DFT results

r2SCAN + SOC run on Lu2Si2O7 in P43212, holes (remark: The holes are so heavy that they may hop rather than move in bands, which the calculation assumes) finished: Seebeck coefficient S at T = 900 K and doping concentration 1e+18 cm⁻³ = 874 μV/K, Seebeck coefficient S at T = 900 K and doping concentration 1e+19 cm⁻³ = 676 μV/K, Seebeck coefficient S at T = 900 K and doping concentration 1e+20 cm⁻³ = 477 μV/K, Seebeck coefficient S at T = 900 K and doping concentration 1e+21 cm⁻³ = 278 μV/K
HSE06 + SOC run on CdCu2S2SiTe2 in C2, #5, valence-band holes finished: Seebeck coefficient S at T = 900 K and doping concentration 1e+18 cm⁻³ = 665 μV/K, Seebeck coefficient S at T = 900 K and doping concentration 1e+19 cm⁻³ = 469 μV/K, Seebeck coefficient S at T = 900 K and doping concentration 1e+20 cm⁻³ = 288 μV/K, Seebeck coefficient S at T = 900 K and doping concentration 1e+21 cm⁻³ = 146 μV/K
r2SCAN + SOC run on HfO6Se2 in P21/c, #14, conduction electrons finished: Seebeck coefficient S at T = 900 K and doping concentration 1e+18 cm⁻³ = -728 μV/K, Seebeck coefficient S at T = 900 K and doping concentration 1e+19 cm⁻³ = -529 μV/K, Seebeck coefficient S at T = 900 K and doping concentration 1e+20 cm⁻³ = -334 μV/K, Seebeck coefficient S at T = 900 K and doping concentration 1e+21 cm⁻³ = -155 μV/K
r2SCAN + SOC run on Cu4Mo5O17 in P-1, electrons (remark: The undoped crystal's own electrons and holes change the coefficient by 10 μV/K or more up to 10¹⁸ per cm³ at 600 K and up to 10¹⁹ at 900 K, and the second set's often at heavier doping and lower temperature too. Those values hang on the gap, and on giving electrons and holes the same relaxation time. r2SCAN usually makes a gap too narrow. HSE06 gives these bands a gap of 1.66 eV; The electrons are so heavy that they may hop rather than move in bands, which the calculation assumes) finished: Seebeck coefficient S at T = 900 K and doping concentration 1e+18 cm⁻³ = -221 μV/K, Seebeck coefficient S at T = 900 K and doping concentration 1e+19 cm⁻³ = -373 μV/K, Seebeck coefficient S at T = 900 K and doping concentration 1e+20 cm⁻³ = -379 μV/K, Seebeck coefficient S at T = 900 K and doping concentration 1e+21 cm⁻³ = -190 μV/K
HSE06 + SOC run on Br2Tl in Pnna, #52, conduction electrons finished: Seebeck coefficient S at T = 900 K and doping concentration 1e+18 cm⁻³ = -622 μV/K, Seebeck coefficient S at T = 900 K and doping concentration 1e+19 cm⁻³ = -426 μV/K, Seebeck coefficient S at T = 900 K and doping concentration 1e+20 cm⁻³ = -242 μV/K, Seebeck coefficient S at T = 900 K and doping concentration 1e+21 cm⁻³ = -91 μV/K
r2SCAN + SOC run on Mg5N4Zn in Pmmn, #59, conduction electrons finished: Seebeck coefficient S at T = 900 K and doping concentration 1e+18 cm⁻³ = -427 μV/K, Seebeck coefficient S at T = 900 K and doping concentration 1e+19 cm⁻³ = -236 μV/K, Seebeck coefficient S at T = 900 K and doping concentration 1e+20 cm⁻³ = -87 μV/K
HSE06 + SOC run on orthorhombic BaO5Si2, valence-band holes finished: Seebeck coefficient S at T = 900 K and doping concentration 1e+18 cm⁻³ = 845 μV/K, Seebeck coefficient S at T = 900 K and doping concentration 1e+19 cm⁻³ = 647 μV/K, Seebeck coefficient S at T = 900 K and doping concentration 1e+20 cm⁻³ = 448 μV/K, Seebeck coefficient S at T = 900 K and doping concentration 1e+21 cm⁻³ = 249 μV/K
r2SCAN + SOC run on Zn2GeTe4 in I-42m, holes (remark: The undoped crystal's own electrons and holes change the coefficient by 10 μV/K or more up to 10¹⁸ per cm³ at 600 K and up to 10¹⁹ at 900 K, and the second set's often at heavier doping and lower temperature too. Those values hang on the gap, and on giving electrons and holes the same relaxation time. r2SCAN usually makes a gap too narrow. HSE06 gives these bands a gap of 0.88 eV) finished: Seebeck coefficient S at T = 900 K and doping concentration 1e+18 cm⁻³ = 81 μV/K, Seebeck coefficient S at T = 900 K and doping concentration 1e+19 cm⁻³ = 341 μV/K, Seebeck coefficient S at T = 900 K and doping concentration 1e+20 cm⁻³ = 250 μV/K, Seebeck coefficient S at T = 900 K and doping concentration 1e+21 cm⁻³ = 98 μV/K
HSE06 + SOC run on CaMg2N2 in P-3m1, #164, conduction electrons finished: Seebeck coefficient S at T = 900 K and doping concentration 1e+18 cm⁻³ = -497 μV/K, Seebeck coefficient S at T = 900 K and doping concentration 1e+19 cm⁻³ = -307 μV/K, Seebeck coefficient S at T = 900 K and doping concentration 1e+20 cm⁻³ = -177 μV/K
r2SCAN + SOC run on MgO5Sn2 in Cmcm, #63, conduction electrons finished: Seebeck coefficient S at T = 900 K and doping concentration 1e+18 cm⁻³ = -483 μV/K, Seebeck coefficient S at T = 900 K and doping concentration 1e+19 cm⁻³ = -288 μV/K, Seebeck coefficient S at T = 900 K and doping concentration 1e+20 cm⁻³ = -118 μV/K
r2SCAN + SOC run on GaSe2 in P-1, #2, valence-band holes (remark: The undoped crystal's own electrons and holes change the coefficient by 10 μV/K or more up to 10¹⁸ per cm³ at 600 K and up to 10¹⁹ at 900 K, and the second set's often at heavier doping and lower temperature too. Those values, of which some even have their sign reversed, hang on the gap, and on giving electrons and holes the same relaxation time. r2SCAN usually makes a gap too narrow. HSE06 gives these bands a gap of 1.34 eV) finished: Seebeck coefficient S at T = 900 K and doping concentration 1e+18 cm⁻³ = -293 μV/K, Seebeck coefficient S at T = 900 K and doping concentration 1e+19 cm⁻³ = 351 μV/K, Seebeck coefficient S at T = 900 K and doping concentration 1e+20 cm⁻³ = 371 μV/K, Seebeck coefficient S at T = 900 K and doping concentration 1e+21 cm⁻³ = 175 μV/K
HSE06 + SOC run on YGaF6 in Fm-3m, holes finished: Seebeck coefficient S at T = 900 K and doping concentration 1e+18 cm⁻³ = 905 μV/K, Seebeck coefficient S at T = 900 K and doping concentration 1e+19 cm⁻³ = 707 μV/K, Seebeck coefficient S at T = 900 K and doping concentration 1e+20 cm⁻³ = 508 μV/K, Seebeck coefficient S at T = 900 K and doping concentration 1e+21 cm⁻³ = 310 μV/K
r2SCAN + SOC run on Cu2MgSnTe4 in I-4, #82, conduction electrons (remark: The undoped crystal's own electrons and holes change the coefficient by 10 μV/K or more up to 10¹⁹ per cm³ at 300 K, up to 10¹⁹ at 600 K and up to 10²⁰ at 900 K, and the second set's often at heavier doping and lower temperature too. Those values hang on the gap, and on giving electrons and holes the same relaxation time. r2SCAN usually makes a gap too narrow. HSE06 gives these bands a gap of 0.54 eV) finished: Seebeck coefficient S at T = 900 K and doping concentration 1e+18 cm⁻³ = -43 μV/K, Seebeck coefficient S at T = 900 K and doping concentration 1e+19 cm⁻³ = -64 μV/K, Seebeck coefficient S at T = 900 K and doping concentration 1e+20 cm⁻³ = -145 μV/K, Seebeck coefficient S at T = 900 K and doping concentration 1e+21 cm⁻³ = -85 μV/K
HSE06 + SOC run on ThNI in P4/nmm, holes finished: Seebeck coefficient S at T = 900 K and doping concentration 1e+18 cm⁻³ = 655 μV/K, Seebeck coefficient S at T = 900 K and doping concentration 1e+19 cm⁻³ = 459 μV/K, Seebeck coefficient S at T = 900 K and doping concentration 1e+20 cm⁻³ = 280 μV/K, Seebeck coefficient S at T = 900 K and doping concentration 1e+21 cm⁻³ = 171 μV/K
HSE06 + SOC run on monoclinic CoSb2 in P21/c, electrons finished: Seebeck coefficient S at T = 900 K and doping concentration 1e+18 cm⁻³ = 4 μV/K, Seebeck coefficient S at T = 900 K and doping concentration 1e+19 cm⁻³ = 3 μV/K, Seebeck coefficient S at T = 900 K and doping concentration 1e+20 cm⁻³ = -8 μV/K, Seebeck coefficient S at T = 900 K and doping concentration 1e+21 cm⁻³ = -73 μV/K
r2SCAN + SOC run on Li8PbO6 in R-3, holes finished: Seebeck coefficient S at T = 900 K and doping concentration 1e+18 cm⁻³ = 886 μV/K, Seebeck coefficient S at T = 900 K and doping concentration 1e+19 cm⁻³ = 687 μV/K, Seebeck coefficient S at T = 900 K and doping concentration 1e+20 cm⁻³ = 489 μV/K, Seebeck coefficient S at T = 900 K and doping concentration 1e+21 cm⁻³ = 291 μV/K